compound, symmetry, case, functional, remark, result
an isolated pair of neutral Br and Pt atoms, -, "lowest electronic state found, head-on collision, by centre-of-mass energy", scalar-relativistic Hartree-Fock, "not checked against measurements; lacks spin-orbit coupling, which matters here", distance of closest approach r0 at E = 1 eV 1.923 Å; distance of closest approach r0 at E = 3 eV 1.825 Å; distance of closest approach r0 at E = 10 eV 1.644 Å; distance of closest approach r0 at E = 30 eV 1.430 Å; distance of closest approach r0 at E = 100 eV 1.172 Å
N2O + bare rutile SnO2(110) system, -, "molecular adsorption, coverage 0.78 nm⁻²", r2SCAN+rVV10, -, closest bonding distance of adsorbate N to surface Sn 2.44 Å; largest Δr(N–O) upon adsorption -0.020 Å; largest change in d(N–N) from the free to the adsorbed molecule 0.003 Å
dissociation of adsorbed SiSiSi into adsorbed Si2 and Si on Mo(110), -, -, optB88-vdW//rev-vdW-DF2, "the same calculation in rev-vdW-DF2 missed its lab check; no saddle, as the path falls straight to the products", "top of the proposed energy profile, referenced to the adsorbed reactant 0.47 eV"
amorphous HfO2 with 6.7 OH per nm², -, "reaction Hf(NEtMe)4 → HfC12H32N4(H)* (in which the surface's O-H bond parts, with what it took from the surface in brackets; Hf(NEtMe)4 = tetrakis(ethylmethylamido)hafnium) at a full inhibitor layer of acetic acid (bound by AcOH + OH* → C2H3O2* + H2O; 6.7 per nm²), less one molecule per cell,, 1.19 nm² cell", ωB97M-V//r2SCAN+rVV10, not checked against measurements; one patch of a glass that a learned potential made, "ΔETS (vs. separated reactants) -0.34 eV; increase in TS energy caused by the inhibitor, relative to the uninhibited surface, each at its best site 1.31 eV; ΔE_rxn (separated reactants → adsorbed products) -1.90 eV"
HCN* -> CN* + H* on γ-TiAl(110) with Al termination, -, -, r2SCAN+rVV10//rev-vdW-DF2, the same calculation in rev-vdW-DF2 missed its lab check; the slab's lower magnetic state isn't used, "forward barrier Ea,fwd, referenced to the adsorbed reactant 1.05 eV; transition-state energy relative to the gas-phase reactant -1.58 eV"
bare wurtzite ZnO(10-10), -, "Cl atom (in Cl3Hf; bonded to Hf) of the adsorbed product of the step HfCl4 → HfCl3* + Cl*, coverage 0.75 per nm²", PBEsol ΔSCF on r2SCAN+rVV10 geometries, "its lab check passed, but had no case like this; the product may have lower forms", binding energy Eb of the chlorine 2p3/2 level with respect to the vacuum level of the surface without adsorbates (calibrated to one measured line) 204.73 eV
pair of neutral Ru and Au atoms in vacuum, -, "lowest state found, referenced to the free atoms", scalar-relativistic PBE0, not checked against measurements, interatomic potential at 0.4 Å 7852.8 eV; interatomic potential at 0.45 Å 5457.0 eV; interatomic potential at 0.5 Å 3887.8 eV; interatomic potential at 0.6 Å 2127.7 eV; interatomic potential at 0.7 Å 1228.1 eV; interatomic potential at 0.8 Å 718.6 eV
indium gallium zinc oxide, "P2/m, #10", "Hf_In–v_Ga complex, cation-ordered phase, lowest-total-energy configuration at each defect charge", r2SCAN meta-GGA, not checked against measurements, "minimum principal component of the elastic dipole tensor, charge state -2, Fermi level at the valence band maximum (positive for expansion) -7.3 eV; elastic dipole tensor, middle principal component, q = -2, EF at VBM, positive if the defect expands the lattice 3.3 eV; highest principal component of the elastic dipole tensor, P_max (charge state -2, Fermi level at the valence band maximum, positive for expansion of the host) 9.6 eV"
tellurium-doped InP (F-43m) with a dopant concentration of 7.3×10²⁰ atoms/cm³ (3.7% of the phosphorus replaced), -, "periodically repeated neutral impurity, at the pure host's r2SCAN+rVV10 lattice constants, SOC not included", LAK on r2SCAN geometries, the same calculation in HSE06 missed its lab check; the sampled k-points may miss some valleys, height of the Fermi level above the valence band top 2.424 eV; optical band gap widening 0.910 eV; electron Drude effective mass 0.300 m_e; bare free-carrier plasmon energy 1.83 eV
CH3CH* + O* → CH2CH* + OH* step on the (10-15) surface of Ru, -, -, harmonic transition-state theory on optB88-vdW//rev-vdW-DF2, the same calculation in rev-vdW-DF2 missed its lab check on barriers, "log10 of the site-normalized forward rate constant in s⁻¹ at unit coverages, 200 °C -3.8; log10 of the site-normalized forward rate constant in s⁻¹ at unit coverages, 300 °C -1.1; log10 of the site-normalized forward rate constant in s⁻¹ at unit coverages, 400 °C 0.9; log10(k_rev/s⁻¹) at 300 °C, per site at unit coverages 0.6"
"ClF3(ads) on dehydrated amorphous SiO2, 1.4 free OH per 100 Å², strained Si exposed", -, "coverage 0.69 per nm², reacted: split into OFCl (with O from the surface, unbound) and 2 × F (on Si), 2 Cl-F bonds opened", r2SCAN+rVV10, "this method missed its lab check; one small patch, and a learned potential made the glass; the surface is metastable, as it has a lower form; other products may be lower", "reaction energy for chemisorption from the gas, with reaction at the surface (negative = exothermic) -4.51 eV"
SiMe3(NMe2) adsorbed on bare β-Si3N4(0001), -, "molecular adsorption, coverage 0.67 nm⁻²", r2SCAN+rVV10, "not checked against measurements; the surface is metastable, as it has a lower form; at best metastable, as a reacted form is lower in r2SCAN+rVV10", "adsorption energy, defined as E(adsorbate/surface) − E(surface) − E(free adsorbate) -2.44 eV"
"MoOF4 + SiCl3 → MoOF3 + SiCl3F (abstraction, gas phase)", -, -, r2SCAN-D4//ωB97X-D3(BJ), the same calculation in ωB97M-V missed its lab check on transition metals' reaction enthalpies, enthalpy change of the reaction at 298 K -157.3 kJ mol⁻¹
aqueous cleavage of the B-O bond of B(OH)2-OSi(OH)3 (a cluster model of borosilicate glass) by water (helped by NH4⁺), -, "with 3 extra explicit water molecules and 1 M etchant, via an associative route", ωB97M-V/SMD//B3LYP-D4, this method missed its lab check, "Gibbs energy of activation at 25 °C taken as the largest increase from the reactants or any preceding minimum 65.8 kJ mol⁻¹; log₁₀(k_TST/s⁻¹) per bond (25 °C, [etchant] = 1 M) 1.3; log_10 of the second-order transition-state theory rate constant per bond in M⁻¹ s⁻¹ (25 °C, dilute limit) 1.3"
extra H atom at an interstitial site near the amorphous HfO2/amorphous InGa3Zn2O8 interface, -, "0.2 Å from interface 1 in a-InGa3Zn2O8, bonded to 1 O for q = +1 and to 1 Hf + 1 Zn for q = -1", HSE06 hybrid DFT, one site in one model, "integrated spin density in charge state 0 1 μB; nearest-neighbour distance of the H atom (H–Zn), q = 0 1.862 Å; intrinsic atomic orbital charge, H atom, q = 0 -0.05 e; highest Hirshfeld atomic spin density, on H, q = 0 0.52 μB"
body-centered tetragonal indium metal, -, -, PBEsol + Boltzmann transport with electron-phonon scattering, -, "ρph along the a axis at 295 K 7.01 uOhm cm; electrical resistivity due to phonon scattering at 295 K, current along c 7.09 uOhm cm; electron-phonon resistivity ρe-ph at 295 K (inverse of the orientationally averaged conductivity) 7.04 uOhm cm; phonon-limited electron mean free path at 295 K, calculated as ρλ divided by the phonon-limited resistivity 10.4 nm"
Σ97 (978)[11-2] symmetric tilt grain boundary in bcc W, -, -, r2SCAN meta-GGA, -, "largest interstitial void radius, measured to the nearest nucleus 2.22 Å"
amorphous oxide with a metal composition of In:Ga:Zn = 10:1:1, -, "O atom (bonded to 3 In; 3.57 Å from the defect) at an O vacancy (charge 0; the missing O was bonded to 2 In and 1 Ga; nearest metals Ga at 1.8 Å, In at 2.1 Å, In at 2.6 Å, In at 3.1 Å and In at 3.2 Å)", HSE06 on r2SCAN geometries, such values missed their lab check; a learned potential made the glass; it may ionize in a larger cell, ¹⁷O quadrupole coupling constant (C_Q) 4.94 MHz
InCl3 adsorbed on bare NiAl(110), -, "coverage 1.08 per nm², intact", vdW-DF2, -, closest bonding distance of adsorbate In to surface Ni 2.57 Å
ligand dissociation (Al(CH3CH(CH2)CH3)3I* → Al(CH3CH(CH2)CH3)2I* + CH3CH(CH2)CH3*) on the Al/Sc termination of Al3Sc(111), -, -, harmonic transition-state theory on r2SCAN+rVV10//rev-vdW-DF2, the same calculation in rev-vdW-DF2 missed its lab check on barriers; an adsorbate has partly split, "decadic logarithm of the forward rate coefficient in s⁻¹ at 200 °C 7.0; decadic logarithm of the forward rate coefficient in s⁻¹ at 300 °C 7.9; decadic logarithm of the forward rate coefficient in s⁻¹ at 400 °C 8.5; log10(k_rev/s⁻¹) at 300 °C, per site at unit coverages 1.6"
"Pca2₁ ZrO2 with 6.25% Gd on cation sites, compensated by vacancies on 1.56% of O sites", -, "(001) epitaxial film, -3% biaxial strain, alloy modeled by one Zr30Gd2O63 SQS", r2SCAN+rVV10, not checked against measurements, unit-cell dimension a 5.118 Å; b 4.935 Å; c-axis length 5.233 Å
initially clean Al(110) after adsorption of 8.9 H atoms per nm², -, 0.90 nm² slab cell, r2SCAN+rVV10, "a rebuilt layer, which a real surface needn't reach; from a provisional projection", bond-averaged H-Al ICOHP for added H atoms with Al coordination number 2 -3.22 eV; mean hydrogen–aluminum bond order (ICOBI) for added hydrogen bound to 2 Al 0.41
"thermal IrSi ALD on IrSi(011) (Si termination, b < a < c) with IrH(PF3)4 precursor followed by SiH3N(CH3)2 co-reactant", -, "doses: 10 Pa for 2 s then 100 Pa for 10 s, with 5 s purges", a mean-field microkinetic model on optB88-vdW//rev-vdW-DF2 (worse than guessing on published processes), "this model missed its lab check; growth from the precursor alone may be false; no growth of IrSi, with solid Si3N4 favoured; that may be false, as this functional puts deposition too far uphill", net areal density of Ir atoms added per cycle at 100 °C 0.00 atoms/nm²; net areal density of Si atoms added per cycle at 100 °C 0.00 atoms/nm²
hexagonal boron nitride, -, "H_i–H_i complex, at the measured lattice, charge -1, spin 1/2, about C2h symmetry, nucleus: N with 3 B at 1.43 to 1.50 Å, 2.14 Å from the atom with the most spin, mean of 2 alike", PBEsol on HSE06 geometries, this charge is never the stable one, isotropic hyperfine parameter A_iso of ¹⁴N -0.92 MHz; ¹⁴N anisotropic hyperfine constant b (A∥ = a + 2b) 0.80 MHz; ¹⁴N quadrupole coupling constant e²qQ/h -0.35 MHz; net unpaired spin inside the atomic Voronoi polyhedron 0.011 electrons